DFT results

the reaction CH3Cl* → CH3* + Cl* on Rh(100) by harmonic transition-state theory on RPBE//rev-vdW-DF2 -> log10(k_f/s⁻¹) at 200 °C 4.5, log10(k_f/s⁻¹) at 300 °C 6.1, log10(k_f/s⁻¹) at 400 °C 7.2, 300 °C reverse rate constant per site at unit coverages, log10(k/s⁻¹) -3.4, log10 of the reactive sticking coefficient at 300 °C -9.3
reaction MoHCp(CO)3* → MoCp(CO)3* + H* on Mo(110) precovered with 1.7 (Cp) per nm², lateral cell area: 1.75 nm² by harmonic transition-state theory on RPBE//rev-vdW-DF2 (remark: an adsorbed state may be short-lived; it may split as it lands; may be too fast, as any rise to the separated fragments isn't counted) -> log10(k_f/s⁻¹) at 200 °C 13.0, log10(k_f/s⁻¹) at 300 °C 13.0, log10(k_f/s⁻¹) at 400 °C 13.0
reaction Ru(cod)(CO)3* → Ru(CO)3* + cod* on Ru(0001) precovered with 7.5 NH per nm², 1.59 nm² cell, cod: 1,5-cyclooctadiene by harmonic transition-state theory on rev-vdW-DF2 (remark: this method missed its lab check on clean surfaces' barriers; it may split as it lands; the layer has a lower arrangement that the search missed; only an estimate, as no saddle converged; may be too fast, as any rise to the separated fragments isn't counted) -> log10(k_f/s⁻¹) at 200 °C -7.9, log10(k_f/s⁻¹) at 300 °C -3.7, log10(k_f/s⁻¹) at 400 °C -0.8
the reaction CH3OH* → CH3O* + H* on Ir(211) precovered with 1.6 acac per nm², 1.82 nm² cell, acac: acetylacetonate by harmonic transition-state theory on rev-vdW-DF2 (remark: this method missed its lab check on clean surfaces' barriers; the layer has a lower arrangement that the search missed; the barrier may be too high, as the path starts above the reactants' lowest state; the search may have missed a lower arrangement of the layer) -> log10(k_f/s⁻¹) at 200 °C 5.7, log10(k_f/s⁻¹) at 300 °C 7.0, log10(k_f/s⁻¹) at 400 °C 8.0, 300 °C reverse rate constant per site at unit coverages, log10(k/s⁻¹) 1.5